Simulation summary

HSE06-D3//r2SCAN+rVV10 predicts that Zr(NMe2)4 adsorbed on bare In0.5Ga0.5As(110) (coverage 0.51 per nm², intact) (remark: the same calculation in r2SCAN+rVV10 missed its lab check; the alloy is an ordered stand-in) has an adsorption energy E_ads (negative = exothermic) of -2.36 eV.
RPBE//rev-vdW-DF2 gives SiHCl3 on the Si-terminated (10-12) surface of NbSi2 precovered with 11.7 F/nm² (supercell area of 1.53 nm²) (remark: the same calculation in rev-vdW-DF2 missed its lab check on clean surfaces; the surface itself rearranges; the layer rearranges into a lower form than its reference; may include a further rebuilding of the surface) an E_ads (negative if bound) of 0.22 eV.
optB88-vdW//rev-vdW-DF2 gives (CH3)2NNH2 on C6H6-precovered Mo(110) (1.7 C6H6/nm²) (supercell area of 1.75 nm²) (remark: the same calculation in rev-vdW-DF2 missed its lab check on clean surfaces) an E_ads (negative if bound) of -1.43 eV.
RPBE-D3//r2SCAN+rVV10 gives Cl2 on the fluorinated rutile TiO2(110) surface carrying 5.2 terminal and 5.2 bridging F atoms per nm² (intact molecule, surface coverage 0.87 nm^-2) (remark: not checked against measurements; depends on the slab's thickness; the surface is metastable, as it has a lower form) an adsorption energy E_ads (negative = exothermic) of -0.22 eV.
optB88-vdW//rev-vdW-DF2 predicts that N2H4* on Rh(111) with C5H5 preadsorbed at 1.3 nm⁻² (supercell area of 1.57 nm²) (remark: the same calculation in rev-vdW-DF2 missed its lab check on clean surfaces) has an E_ads (negative if bound) of -1.26 eV.
RPBE//rev-vdW-DF2 predicts that (EtCp)Al(CH3CH(CH2)CH3)2 on Al/Ru-terminated RuAl(110) (remark: the same calculation in rev-vdW-DF2 missed its lab check; an adsorbate's ring lies on the surface, and has nearly left its metal; some starts fell apart, so it may be short-lived) has an E_ads (negative if bound) of -0.46 eV and a formation energy relative to Al(s), CH4(g) and H2(g) of 14.02 eV.
r2SCAN+rVV10 predicts that Hf(NMe2)4 adsorbed on GaN(10-10), with one F on each top Ga and one H on each top N (intact molecule, surface coverage 1.01 nm^-2) (remark: not checked against measurements; at best metastable, as a reacted form is lower in r2SCAN+rVV10) has an adsorption energy E_ads (negative = exothermic) of -1.74 eV.
r2SCAN+rVV10 predicts that GaMe3 adsorbed on bare α-Al2O3(1-102) (intact molecule, surface coverage 0.82 nm^-2) (remark: not checked against measurements) has an adsorption energy E_ads (negative = exothermic) of -1.85 eV.